First-principles data

formula & space group & system & theory & remark & result & measured \\
\hline
trigonal Nb$_{2}$Hf$_{4}$CN$_{5}$ & P3m1 & Sn$_{\mathrm{Nb}}$ defect (next to 3 C and 3 N), doped with 25% tin & PBEsol & - & density of states within about 0.4 eV of the Fermi level 0.273 states/eV per atom & - \\
rhombohedral ordered Cd$_{0.8}$Hg$_{0.2}$S & R3m & - & r2SCAN & - & lattice constant a 4.169 Å; lattice constant c 51.00 Å; density 5.259 g/cm³; mean distance to the nearest neighbour 2.550 Å; shortest distance between two atoms 2.547 Å & Cd0.8Hg0.2S (phase not stated): density = 5.492 g/cm³ (orthorhombic, X-ray density from lattice parameters) \\
FeB-type TiSi & Pnma & (001) surface, 9.9 Å film & PBEsol & - & work function 4.14 eV & - \\
Rh2CoNi2Al5 & C2/m & (100) surface, 5.9 Å film & PBEsol & - & work function 4.26 eV & - \\
cubic TiLaO$_{3}$ & Pm$\bar{3}$m & - & PBE & - & calculated band gap 0.00 eV & TiLaO3 (phase not stated): band gap = 0.2 eV (antiferromagnetic insulating state, below 125 K) \\
orthorhombic CaBa$_{5}$LiNaN$_{2}$ & Amm2 & - & PBEsol & - & mean distance from Ca to its 2 nearest neighbours 2.364 Å & - \\
trigonal Zn$_{3}$Mg$_{3}$Te$_{5}$Se & P31m & - & revTPSS & doubtful: it includes the strain energy of another functional's geometry & formation energy -0.65 eV per atom & - \\
TiPtSi & Pnma & (001) surface, 14.8 Å film & PBE & - & surface energy 2.25 J/m² & - \\